wurtzite aluminum nitride, titanium dopant on an aluminum site, charge 0, spin 1/2, about Cs symmetry, nucleus: N with 3 Al at 1.86 to 1.88 Å and 1 Ti at 2.00 Å, 2.0 Å from the atom with the most spin, mean of 2 alike | PBEsol on HSE06 geometries | isotropic hyperfine parameter A_iso of ¹⁴N: -2.41 MHz | nitrogen-14 anisotropic hyperfine parameter (A∥ − a)/2: 1.11 MHz | ¹⁴N nuclear quadrupole coupling constant: -0.49 MHz | N↑ − N↓ in the atom's Voronoi cell: 0.025 electrons
wurtzite gallium nitride, lithium dopant on a gallium site complexed with an iron dopant on a gallium site, charge -2, spin 5/2, about Cs symmetry, nucleus: N with 3 Ga at 1.93 to 1.94 Å and 1 Fe at 2.02 Å, 2.02 Å from the atom with the most spin | HSE | isotropic hyperfine parameter A_iso of ¹⁴N: 6.07 MHz | nitrogen-14 anisotropic hyperfine parameter (A∥ − a)/2: 1.02 MHz | ¹⁴N nuclear quadrupole coupling constant: -0.85 MHz | quadrupolar asymmetry parameter ηQ: 0.16 | N↑ − N↓ in the atom's Voronoi cell: 0.139 electrons | net s-electron spin within the atom's projector augmented-wave sphere: 0.011 electrons